## reaction Ru(CH2CHCHCH2)(PhEt)* → Ru(PhEt)* + CH2CHCHCH2* on Ru(0001) precovered with 5.0 O per nm², 1.59 nm² cell, PhEt: ethylbenzene
RPBE//rev-vdW-DF2 results
remark: the barrier may be far too high, as the path may not begin at the reactant's lowest pose; DFT didn't follow the whole path
saddle-point energy with respect to the gaseous reactant: 1.48 eV
change in apparent activation energy relative to the clean surface, both measured from the gas phase: 1.02 eV

## S/Nb(110) with 13.0 S atoms nm⁻² adsorbed on the originally clean surface, reaction 1/2 S2(g) → S(surface), surface area of 0.92 nm² per cell
RPBE//r2SCAN+rVV10 results
remark: r2SCAN+rVV10 missed its lab check; a rebuilt layer, which a real surface needn't reach
cumulative average reaction energy up to this coverage, starting from zero: -2.76 eV
average reaction energy from 9.8 per nm² to this coverage: -2.08 eV

## (OH + H)/Si(100)-(2×1) at one pair per dimer with all OH along the same edge of the row, reaction O-H* + O-GaMe2* → (O)2GaMe* + CH4 (later ligand exchange; following O-H* + GaMe3 → O-GaMe2* + CH4; the grafted Ga is bonded to one O and one OH of the surface), in-plane supercell area of 1.18 nm²
HSE06-D3(BJ)//r2SCAN+rVV10 with a ωB97M-V cluster correction results
remark: r2SCAN+rVV10 missed its lab check on barriers
Ea: 1.27 eV
reverse activation energy relative to the adsorbed products: 1.55 eV

## α-cristobalite SiO₂(101) with 4.9 Q³ silanols/nm², surface O atom (bonded to Si, and to Ru of the adsorbate; 0.3 Å below the adsorbate-free surface's top heavy atom) beside the adsorbed product of the step O-Ru(C5H5)* + H2O + H2O → O-Ru(OH)* + CpH + H2O (earlier: RuCp2 binds at O-H and loses Cp as CpH), adsorbate coverage of 0.61 per nm²
r2SCAN+rVV10 results
remark: the product may have lower forms
bonded O–Si distance: 1.59 Å
oxygen–ruthenium bond distance to the adsorbate: 1.94 Å